Compound; System; Method; Remark; Result
(100) surface of Si0.5Ge0.5 in the 2×1 reconstruction with one Cl at each end of every dimer; etch step (*Ge)(*Si)(*SiCl)GeCl + H(g) → (*Ge)(*Si)GeHCl + *SiCl• (H• breaking the Ge-Si dimer bond, from the Ge side), at a site with one Ge that starts bonded to Cl at 2.16, Si at 2.41, Si at 2.47 and Ge at 2.44 Å, whose 2.47 Å bond breaks, 1.22 nm² cell; HSE06-D3(BJ)//r2SCAN+rVV10; "its k-points omit Γ, so the gap may be too wide; one random arrangement of the alloy"; "theoretical gap of the thin slab with its surface states (before the step) 1.89 eV; highest occupied level of the slab (before the step, relative to vacuum) -6.56 eV; lowest unoccupied level of the slab (before the step, relative to vacuum) -4.67 eV; theoretical gap of the thin slab with its surface states (with the products adsorbed) 1.37 eV"
hydroxylated α-Al2O3(0001), with 15.3 bridging OH per nm²; reaction OH* + H2O2 → OOH* + H2O (surface group's replacement), 1.37 nm² cell; HSE06-D3(BJ)//r2SCAN+rVV10; the product isn't quite the equation's; "theoretical gap of the thin slab with its surface states (after the step, with any gaseous product gone) 5.23 eV; highest occupied level of the slab (after the step, with any gaseous product gone, relative to vacuum) -6.19 eV; lowest unoccupied level of the slab (after the step, with any gaseous product gone, relative to vacuum) -0.97 eV"
amorphous Si3N4 with NH2 and NH surface densities of 4.3 and 4.3 nm⁻²; etch step (*N)3SiF + HF(g) + HF(g) → (*N)2SiF2 + *NH + HF(g) (HF breaking the Si-N back bond, with a second HF as the proton's relay), Si site with initial bond lengths Si-F 1.60 Å and Si-N 1.73, 1.76, 1.78 Å, breaking the 1.78 Å bond, 1.16 nm² cell; HSE06-D3(BJ)//r2SCAN+rVV10; "one patch of a glass that a learned potential made; one site of one small amorphous model; the surface is metastable, as it has a lower form"; "theoretical gap of the thin slab with its surface states (before the step) 4.57 eV; highest occupied level of the slab (before the step, relative to vacuum) -5.57 eV; lowest unoccupied level of the slab (before the step, relative to vacuum) -1.00 eV"
(101) face of α-cristobalite SiO2 carrying 4.9 NH2 per nm²; "etch step (*O)2SiF2 + H2O(g) → (*O)SiF2(OH) + *OH (H2O breaking the Si-O back bond; once the site has reacted with 1 HF), 1.63 nm² supercell"; HSE06-D3(BJ)//r2SCAN+rVV10; the surface is metastable, as it has a lower form; "theoretical gap of the thin slab with its surface states (before the step) 6.05 eV; highest occupied level of the slab (before the step, relative to vacuum) -6.88 eV; lowest unoccupied level of the slab (before the step, relative to vacuum) -0.83 eV; theoretical gap of the thin slab with its surface states (with the products adsorbed) 5.86 eV"
bare bixbyite Y2O3(111); "etch step *YF + HF(g) → *YF-F + H (on 1 O) (HF splitting its H-F bond; once the site has reacted with 1 HF), 1.94 nm² cell"; HSE06-D3(BJ)//r2SCAN+rVV10; -; "theoretical gap of the thin slab with its surface states (before the step) 4.37 eV; highest occupied level of the slab (before the step, relative to vacuum) -6.24 eV; lowest unoccupied level of the slab (before the step, relative to vacuum) -1.86 eV; theoretical gap of the thin slab with its surface states (with the products adsorbed) 4.39 eV"
F-Si(110) surface with each top Si atom singly terminated; "etch step (*Si)SiF3 + H2O(g) → *SiH + SiF3(OH)(g) (H2O breaking the last Si-Si back bond; once the site has reacted with 2 F2), 1.25 nm² supercell"; HSE06-D3(BJ)//r2SCAN+rVV10; its k-points omit Γ, so the gap may be too wide; "theoretical gap of the thin slab with its surface states (before the step) 2.46 eV; highest occupied level of the slab (before the step, relative to vacuum) -7.44 eV; lowest unoccupied level of the slab (before the step, relative to vacuum) -4.97 eV; theoretical gap of the thin slab with its surface states (at the transition state) 2.31 eV"
adsorbate-free GaAs(110); "etch step (*AsH)(*F)GaF2 → the surface without it + GaF3(g) (GaF3 leaving; once the site has reacted with 3 HF), 1.35 nm² supercell"; r2SCAN+rVV10; its k-points omit Γ, so the gap may be too wide; "theoretical gap of the thin slab with its surface states (before the step) 1.73 eV; theoretical gap of the thin slab with its surface states (after the step, with any gaseous product gone) 1.69 eV"
otherwise adsorbate-free AlN(11-20); "reaction H2(g) + C2H5* → H* + C2H6(g) (exchange with a surface group; the molecule's H atom bonds to the surface group's C atom, and the rest of the molecule stays on the surface) at a surface Al atom, adsorbate on an adjacent N: H, cell area: 1.07 nm²"; HSE06-D3(BJ)//r2SCAN+rVV10; its k-points omit Γ, so the gap may be too wide; "theoretical gap of the thin slab with its surface states (before the step) 4.04 eV; highest occupied level of the slab (before the step, relative to vacuum) -6.12 eV; lowest unoccupied level of the slab (before the step, relative to vacuum) -2.08 eV; theoretical gap of the thin slab with its surface states (after the step, with any gaseous product gone) 4.17 eV; highest occupied level of the slab (after the step, with any gaseous product gone, relative to vacuum) -6.23 eV; lowest unoccupied level of the slab (after the step, with any gaseous product gone, relative to vacuum) -2.06 eV"
non-crystalline Si2N2O with functional groups at areal densities of 1.7 nm⁻² (NH2), 3.4 nm⁻² (OH) and 3.4 nm⁻² (NH); etch step (*N)(*O)2Si(OH) + H2O(g) + H2O(g) → (*N)(*O)Si(OH)2 + *OH + H2O(g) (H2O breaking the Si-O back bond, with a second H2O as the proton's relay), initial d(Si-O) = 1.62, 1.63, 1.63 Å and d(Si-N) = 1.71 Å at the reacting Si, 1.63 Å bond broken, cell area 1.18 nm²; HSE06-D3(BJ)//r2SCAN+rVV10; "its edge-sharing tetrahedra may be unusually reactive; one patch of a glass that a learned potential made; one site of one small amorphous model; the surface is metastable, as it has a lower form"; "theoretical gap of the thin slab with its surface states (after the step, with any gaseous product gone) 5.11 eV; highest occupied level of the slab (after the step, with any gaseous product gone, relative to vacuum) -6.14 eV; lowest unoccupied level of the slab (after the step, with any gaseous product gone, relative to vacuum) -1.03 eV"
hydroxylated monoclinic ZrO2(001), with 7.5 bridging OH per nm²; reaction O-H* + InMe3 → O-InMe2* + CH4 (first ligand exchange), 1.07 nm² cell; HSE06-D3(BJ)//r2SCAN+rVV10; -; "theoretical gap of the thin slab with its surface states (before the step) 5.52 eV; highest occupied level of the slab (before the step, relative to vacuum) -7.86 eV; lowest unoccupied level of the slab (before the step, relative to vacuum) -2.35 eV; theoretical gap of the thin slab with its surface states (at the transition state) 4.52 eV; theoretical gap of the thin slab with its surface states (after the step, with any gaseous product gone) 4.83 eV; highest occupied level of the slab (after the step, with any gaseous product gone, relative to vacuum) -6.95 eV"
H-Ge(110) surface with each top Ge atom singly terminated; etch step (*Ge)(*GeH)2GeH + NF2(g) → (*Ge)(*GeH)2Ge• + NHF2(g) (NF2• taking H), 1.36 nm² supercell; HSE06-D3(BJ)//r2SCAN+rVV10; its k-points omit Γ, so the gap may be too wide; "theoretical gap of the thin slab with its surface states (before the step) 2.47 eV; highest occupied level of the slab (before the step, relative to vacuum) -5.15 eV; lowest unoccupied level of the slab (before the step, relative to vacuum) -2.68 eV; theoretical gap of the thin slab with its surface states (at the transition state) 1.21 eV; theoretical gap of the thin slab with its surface states (after the step, with any gaseous product gone) 1.15 eV; highest occupied level of the slab (after the step, with any gaseous product gone, relative to vacuum) -5.03 eV"
4H-SiC(000-1):F (1 F per top C); etch step (*Si)3CF + H(g) → (*Si)2CHF + *Si• (H• breaking the C-Si back bond, from the C side), 0.98 nm² supercell; HSE06-D3(BJ)//r2SCAN+rVV10; on the hexagonally stacked one of this polytype's two terraces; "theoretical gap of the thin slab with its surface states (before the step) 2.86 eV; highest occupied level of the slab (before the step, relative to vacuum) -8.43 eV; lowest unoccupied level of the slab (before the step, relative to vacuum) -5.57 eV; theoretical gap of the thin slab with its surface states (after the step, with any gaseous product gone) 1.51 eV; highest occupied level of the slab (after the step, with any gaseous product gone, relative to vacuum) -7.33 eV; lowest unoccupied level of the slab (after the step, with any gaseous product gone, relative to vacuum) -5.82 eV"
monoclinic HfO2(-111) hydroxylated to 2.3 terminal OH/nm² and 2.3 bridging OH/nm²; reaction O-H* + BH3 → O-BH2* + H2 (first ligand exchange), 1.31 nm² surface cell; r2SCAN+rVV10; -; theoretical gap of the thin slab with its surface states (before the step) 4.84 eV
NH2- and H-covered (10-10) face of GaN (one NH2 on each topmost gallium, one H on each topmost nitrogen); etch step *Ga + *NH2 + HCl(g) + H2O(g) → *Ga-Cl + H2O(g) + NH3(g) (HCl turning NH2 into NH3, with H2O as the proton's relay), 0.99 nm² supercell; HSE06-D3(BJ)//r2SCAN+rVV10; the saddle covers only a later part of the step; theoretical gap of the thin slab with its surface states (at the transition state) 3.54 eV